First-principles data

formula & case & method & remark & smallest principal static dielectric constant ε$_{s}$,min & second-largest principal static dielectric constant & static dielectric constant κ along the highest-permittivity principal axis \\
\hline
rock-salt MgO with 4 Be for Mg in 16 formula units & one quasi-random cell, (111) film clamped to the lattice of TiN, space group P1, pseudocubic axes a ≤ b ≤ c, single domain at 0 K and fixed strain & GGA-PBEsol & the same calculation in r2SCAN+rVV10 missed its lab check; for one orientation of the dopants; r2SCAN+rVV10 misses the rise in permittivity seen in real (Be,Mg)O films & 9.35 & 9.79 & 12.0 \\
La/Ga co-doped SrTiO$_{3}$ perovskite (1 La replacing Sr and 1 Ga replacing Ti per 8 f.u.) & one stress-free quasi-random supercell, space group: P1, pseudocubic axes: a ≤ b ≤ c, single domain, temperature: 0 K, strain: fixed & r²SCAN+rVV10 with PBEsol's Born charges and ε∞ & this method missed its lab check; a very soft mode makes the permittivity uncertain along one axis; functionals disagree on how polar it is; the cell is polar, so this may be a frozen ferroelectric's response; its symmetry isn't settled; omits the quantum motion that keeps real SrTiO3 non-polar & 243 & 293 & 494 \\
perovskite SrTiO3 with 1 Zr for Ti in 4 formula units & (111) film at +2% biaxial strain, space group P1, pseudocubic axes a ≤ b ≤ c, single domain at 0 K and fixed strain & GGA-PBEsol & the same calculation in r2SCAN+rVV10 missed its lab check; a very soft mode makes the permittivity uncertain normal to the film; for one orientation of the dopants; the cell is polar, so this may be a frozen ferroelectric's response; omits the quantum motion that keeps real SrTiO3 non-polar & 46.6 & 73.9 & 104 \\
perovskite superlattice with SrTiO$_{3}$ and BaTiO$_{3}$ layered parallel to the (111) plane & 2 and 2 cation planes in turn, stress-free, space group Cm, pseudocubic axes a ≤ b ≤ c, single domain at 0 K and fixed strain & LDA & the same calculation in r2SCAN+rVV10 missed its lab check; the cell is polar, so this may be a frozen ferroelectric's response; omits the quantum motion that keeps real SrTiO3 non-polar & 122 & 223 & 314 \\
anatase TiO2 with 1 Ba for Ti and 2 Ta for Ti in 8 formula units & lowest arrangement found, stress-free, space group P2, the ideal anatase cell's axes a ≤ b, single domain at 0 K and fixed strain & LDA & the same calculation in r2SCAN+rVV10 missed its lab check & 20.4 & 33.3 & 38.7 \\
superlattice built from repeated rutile TiO$_{2}$/GeO$_{2}$ (100) bilayers & 3 then 1 cation planes per repeat, cell relaxed to zero stress and then held fixed, P2/m symmetry, axes referred to ideal rutile, one domain, 0 K & GGA-PBEsol & the same calculation in r2SCAN+rVV10 missed its lab check; undoped rutile TiO2 comes out much too soft & 48.6 & 79.7 & 407 \\
SrHfO$_{3}$ perovskite with 2 Sc on Hf sites and 1 oxygen vacancy per 8 f.u. & lowest-energy config. found, stress = 0, SG Pm, pseudocubic a ≤ b ≤ c, single domain, 0 K, const. strain & r²SCAN+rVV10 with PBEsol's Born charges and ε∞ & this method missed its lab check & 22.0 & 26.6 & 27.3 \\
rocksalt MgO/BeO (111) superlattice & alternating slabs of 3 and 1 cation planes, no applied stress, C2/m, pseudocubic basis (a ≤ b ≤ c), constant-strain value for one domain at 0 K & GGA-PBEsol & not checked against measurements; the rock-salt cell is probably only metastable; r2SCAN+rVV10 misses the rise in permittivity seen in real (Be,Mg)O films & 8.86 & 12.1 & 13.6 \\
perovskite superlattice with SrTiO$_{3}$ and CaHfO$_{3}$ layered parallel to the (111) plane & 2 and 2 cation planes in turn, stress-free, space group R3, pseudocubic axes a ≤ b ≤ c, single domain at 0 K and fixed strain & GGA-PBEsol & the same calculation in r2SCAN+rVV10 missed its lab check; the cell is polar, so this may be a frozen ferroelectric's response; omits the quantum motion that keeps real SrTiO3 non-polar & 36.8 & 39.4 & 39.5 \\
rutile-structured TiO$_{2}$ with 2 aluminum substituted for titanium and 1 missing oxygen atom per 16 formula units & lowest arrangement found, (101) film at 0% biaxial strain, space group Fmm2, the ideal rutile cell's axes, single domain at 0 K and fixed strain & r²SCAN+rVV10 with PBEsol's Born charges and ε∞ & this method missed its lab check; a very soft mode makes the permittivity uncertain normal to the film; functionals give different space groups; for one orientation of the dopants; the cell is polar, so this may be a frozen ferroelectric's response; undoped rutile TiO2 comes out much too soft & 63.2 & 128 & 930 \\
SrHfO$_{3}$ perovskite with 2 Ta on Hf sites and 1 strontium vacancy per 8 f.u. & lowest-energy configuration found, zero stress, space group P1, pseudocubic axes a ≤ b ≤ c, single-domain response at 0 K and constant strain & GGA-PBEsol & the same calculation in r2SCAN+rVV10 missed its lab check; the cell is polar, so this may be a frozen ferroelectric's response & 32.8 & 37.8 & 41.9 \\
perovskite-type BaTiO$_{3}$ co-doped on the Ti sublattice with 1 Y and 1 Nb per 8 formula units & lowest-energy configuration found, relaxed at zero stress, space group Cm, pseudocubic axes a ≤ b ≤ c, single domain, clamped, 0 K & GGA-PBEsol & the same calculation in r2SCAN+rVV10 missed its lab check; the cell is polar, so this may be a frozen ferroelectric's response & 24.6 & 43.4 & 57.0 \\
rutile TiO2 with 1 Ba for Ti and 2 interstitial H in 8 formula units & lowest arrangement found, stress-free, space group Cm, the ideal rutile cell's axes a ≤ b, single domain at 0 K and fixed strain & GGA-PBEsol & the same calculation in r2SCAN+rVV10 missed its lab check; the rutile cell is partly reconstructed; undoped rutile TiO2 comes out much too soft & 14.8 & 35.0 & 58.9 \\
rutile-phase TiO$_{2}$ containing 2 Ga in place of Ti and 2 Cl in place of O per 8 formula units & lowest-energy ordering found, stress-free Cm structure, ideal rutile setting with a ≤ b, clamped single-domain response at 0 K & GGA-PBEsol & the same calculation in r2SCAN+rVV10 missed its lab check; the cell is polar, so this may be a frozen ferroelectric's response; undoped rutile TiO2 comes out much too soft & 19.8 & 44.9 & 50.0 \\
rutile-phase TiO$_{2}$ with 1 substitutional Zr on the Ti sublattice per 8-formula-unit supercell & (001) epilayer, in-plane biaxial strain 0%, space group C2/m, rutile prototype axes a ≤ b, monodomain, strain clamped, T = 0 K & GGA-PBEsol & the same calculation in r2SCAN+rVV10 missed its lab check; undoped rutile TiO2 comes out much too soft & 148 & 226 & 329 \\
8-formula-unit anatase TiO$_{2}$ supercell with 3 Zr substituted for Ti & P2, one SQS relaxed to σ$_{ij}$ = 0, ideal anatase frame with a ≤ b, single domain, 0 K, constant strain & GGA-PBEsol & the same calculation in r2SCAN+rVV10 missed its lab check; a very soft mode makes the permittivity uncertain along one axis; the cell is polar, so this may be a frozen ferroelectric's response & 23.8 & 66.8 & 162 \\
perovskite-type LaErO$_{3}$ & Pnma symmetry, zero-stress reference cell, pseudo-cubic basis c ≥ b ≥ a, single domain, fixed-cell response at 0 K & r²SCAN+rVV10 with PBEsol's Born charges and ε∞ & - & 27.5 & 31.2 & 42.5 \\
rutile TiO$_{2}$ & (101) film at +2% biaxial strain, space group P1, the ideal rutile cell's axes, single domain at 0 K and fixed strain & GGA-PBEsol & the same calculation in r2SCAN+rVV10 missed its lab check; undoped rutile TiO2 comes out much too soft & 132 & 157 & 500 \\
Ruddlesden-Popper Ca3Ti2O7 & stress-free, space group Cmc21, the ideal Ruddlesden-Popper cell's axes a ≤ b, single domain at 0 K and fixed strain & r²SCAN+rVV10 with PBEsol's Born charges and ε∞ & this method missed its lab check; the cell is polar, so this may be a frozen ferroelectric's response & 25.8 & 92.8 & 95.2 \\
anatase TiO2 with 2 Bi for Ti and 1 O vacancy in 8 formula units & lowest arrangement found, stress-free, space group P-1, the ideal anatase cell's axes a ≤ b, single domain at 0 K and fixed strain & GGA-PBEsol & the same calculation in r2SCAN+rVV10 missed its lab check; the anatase cell is probably only metastable & 20.1 & 24.6 & 40.9 \\
perovskite SrTiO3 with 3 Ba for Sr in 4 formula units & lowest arrangement found, (001) film at +3% biaxial strain, space group Pmm2, pseudocubic axes a ≤ b, single domain at 0 K and fixed strain & r²SCAN+rVV10 with PBEsol's Born charges and ε∞ & this method missed its lab check; for one orientation of the dopants; the cell is polar, so this may be a frozen ferroelectric's response; omits the quantum motion that keeps real SrTiO3 non-polar & 20.1 & 37.8 & 69.9 \\
rutile-phase TiO$_{2}$ containing 1 Sb in place of Ti and 1 N in place of O per 8 formula units & lowest-energy ordering found, stress-free Imm2 structure, ideal rutile setting with a ≤ b, clamped single-domain response at 0 K & LDA & the same calculation in r2SCAN+rVV10 missed its lab check; functionals disagree on how polar it is; undoped rutile TiO2 comes out much too soft & 88.0 & 165 & 167 \\
perovskite YScO3 & stress-free, space group Pnma, pseudocubic axes a ≤ b ≤ c, single domain at 0 K and fixed strain & LDA & - & 21.0 & 24.2 & 30.8 \\
perovskite-type SrSnO$_{3}$ & (001) epilayer, biaxial strain -1%, SG P21/m, pseudocubic a ≤ b, single domain, T = 0 K, const. strain & LDA & not checked against measurements & 14.1 & 15.8 & 16.6 \\